When AlN(0001), with OH on three in four of the top Al atoms and H2O on the rest, after adsorbing 6.0 HF per nm² (1.00 nm² cell) is calculated with r2SCAN+rVV10 (remark: a rebuilt layer, which a real surface needn't reach; from a provisional projection; the polar slab has an unscreened field; the starting surface has a lower form), the average ICOHP of the H-N bonds for added H coordinated to 1 N is -9.39 eV and the ⟨ICOBI⟩(H–N), added H, CN_N = 1 is 0.82.
We ran r2SCAN+rVV10 on GaN(0001) (0.75 ML NH2 and 0.25 ML NH3 filling the Ga top sites) + 3.8 HF adsorbed per nm² (1.05 nm² supercell) (remark: from a provisional projection; the polar slab has an unscreened field) and found that its average ICOHP of the H-N bonds for added H coordinated to 1 N is -8.81 eV and its ⟨ICOBI⟩(H–N), added H, CN_N = 1 is 0.90.